Computed values

Compound; System; Theory; Remark; Result
a-HfO2 with a surface OH coverage of 6.7 per nm²; "reaction O-H* + HfCpCl3 → O-HfCl3* + CpH (HfCpCl3 = trichloro(cyclopentadienyl)hafnium) at a full inhibitor layer of bis(dimethylamino)dimethylsilane (bound by SiMe2(NMe2)2 + H* → SiC4H12N* + C2H7N; 1.7 per nm²), less one molecule per cell,, 1.19 nm² cell, gas at 10 Pa"; transition-state theory on optB88-vdW//r2SCAN+rVV10; "not checked against measurements; a higher saddle may lie on the way; an unconfirmed saddle; includes a rearrangement of the surface; one patch of a glass that a learned potential made; other bonds change too; with estimated vibrations"; log10(k_rev/s⁻¹) at 250 °C 3.7
clean TiN(100); "reaction MoF6 → MoF6* (between the inhibitors) at a full inhibitor layer of butanal (bound by butanal → C4H7O* + ½ H2; 5.6 per nm²), 1.78 nm² cell, gas at 10 Pa"; transition-state theory on rev-vdW-DF2//r2SCAN+rVV10; "not checked against measurements; from a constrained structure, not a true saddle; the top may be a constrained point on the way into the layer; with estimated vibrations"; "log10(k_rev/s⁻¹) at 400 °C -1.7; log10 of the fraction of impinging molecules that react at 400 °C -2.5"
bare ruthenium(0001); "reaction C4H10O3P* + H2O → BuPO3H2 + OH* at a full inhibitor layer of butylphosphonic acid (bound by BuPO3H2 → PC4H10O3* + ½ H2; 5.7 per nm²), 1.57 nm² cell, gas at 10 Pa"; transition-state theory on rev-vdW-DF2//r2SCAN+rVV10; "r2SCAN+rVV10 missed its lab check on layers' densities and losses; a higher saddle may lie on the way; a lower path may exist; other bonds change too"; log10(k_rev/s⁻¹) at 250 °C 10.8
bare tungsten(110); "reaction Mo(NtBu)2(NMe2)2 → Mo(NtBu)2(NMe2)* + NMe2* (Mo(NtBu)2(NMe2)2 = bis(tert-butylimido)bis(dimethylamido)molybdenum) at a full inhibitor layer of 3-hexyne (bound by hexyne → C6H9* + ½ H2; 3.4 per nm²), less one molecule per cell,, 1.48 nm² cell, gas at 10 Pa"; transition-state theory on optB88-vdW//r2SCAN+rVV10; "not checked against measurements; a higher saddle may lie on the way; a product has no bond to the surface, and might desorb; other bonds change too; the inhibitors move aside, over an unknown barrier; with estimated vibrations"; log10(k_rev/s⁻¹) at 250 °C -15.9
bare Mo(110); "reaction MoCl5 → MoCl4* + Cl* at a full inhibitor layer of CF3COOH (bound by CF3COOH → C2OF3* + O* + ½ H2; 3.9 per nm²), 1.54 nm² cell, gas at 10 Pa"; transition-state theory on optB88-vdW//r2SCAN+rVV10; "not checked against measurements; a product has no bond to the surface, and might desorb; from a constrained structure, not a true saddle; the inhibitors move aside, over an unknown barrier; with estimated vibrations"; log10(k_rev/s⁻¹) at 400 °C 5.5
a-SiO2 with a surface OH coverage of 4.1 per nm²; reaction O-H* + GeCl4 → O-GeCl3* + HCl, 1.45 nm² cell, gas at 10 Pa; transition-state theory on optB88-vdW//r2SCAN+rVV10; "r2SCAN+rVV10 missed its lab check on sticking probabilities; a higher saddle may lie on the way; one patch of a glass that a learned potential made; the slab has a lower form"; "log10(k_rev/s⁻¹) at 250 °C 5.7; log10 of the fraction of impinging molecules that react at 250 °C -7.8"
a-Al2O3 with a surface OH coverage of 7.2 per nm²; "reaction [C2H5O]* + Hf(NMe2)4 → NMe2* + [C2H5O]Hf(NMe2)3 (Hf(NMe2)4 = tetrakis(dimethylamido)hafnium) at a full inhibitor layer of ethanol (bound by EtOH + OH* → C2H5O* + H2O; 5.4 per nm²), 1.11 nm² cell, gas at 10 Pa"; transition-state theory on r2SCAN+rVV10; "not checked against measurements; from a constrained structure, not a true saddle; in the adsorbed product the ligand only bridges to the surface; one patch of a glass that a learned potential made; the products lie above the transition state; the slab has a lower form; with estimated vibrations"; log10(k_rev/s⁻¹) at 250 °C 9.3
clean TiSi2(001) with the C54 structure; reaction MoO2Br2 → MoO2* + Br* + Br* (in which further bonds part too), 1.57 nm² cell, gas at 10 Pa; transition-state theory on r2SCAN+rVV10; "this method missed its lab check on sticking probabilities; a lower path may exist; its electronic state is in doubt; other bonds change too; the slab has a lower form"; "log10(k_rev/s⁻¹) at 250 °C 6.2; log10 of the fraction of impinging molecules that react at 250 °C 0.0"
bare copper(111); "reaction Hf(NMe2)4 → C8H23HfN4* + H* (by C-H scission; Hf(NMe2)4 = tetrakis(dimethylamido)hafnium) at a full inhibitor layer of iodoethane (bound by EtI → C2H5* + I*; 2.7 per nm²), 1.48 nm² cell, gas at 10 Pa"; transition-state theory on rev-vdW-DF2//r2SCAN+rVV10; "not checked against measurements; a product has no bond to the surface, and might desorb; the inhibitors move aside, over an unknown barrier; with estimated vibrations"; log10(k_rev/s⁻¹) at 250 °C 11.7
Cu2O(100) with 5.6 bridging OH/nm² (model of native copper oxide); "reaction [C2H5O]* + MoCl5 → Cl* + [C2H5O]MoCl4 at a full inhibitor layer of ethanol (bound by EtOH + OH* → C2H5O* + H2O; 5.6 per nm²), 1.43 nm² cell, gas at 10 Pa"; transition-state theory on optB88-vdW//r2SCAN+rVV10; "not checked against measurements; from a constrained structure, not a true saddle; other bonds change too; with estimated vibrations"; log10(k_rev/s⁻¹) at 400 °C 4.1